Simulation summary

a-InGaZnO4 (low density, 4.75 g/cc), Zn atom (bonded to 4 O; to 5 O without the defect; 1.85 Å from the defect) at an O vacancy (charge 0; the missing O was bonded to 2 In, 1 Ga and 1 Zn; nearest metals Zn at 1.8 Å, Ga at 1.9 Å, In at 2.6 Å, In at 2.6 Å and Ga at 3.3 Å); r2SCAN (remark: not checked against measurements; a learned potential made the glass; with the core hole its sign may differ); Zn 1s BE shift (initial state only) vs. mean Zn BE of the defect-free film: 0.35 eV; Zn 1s BE shift (initial state only, same atom, defective minus pristine): 0.63 eV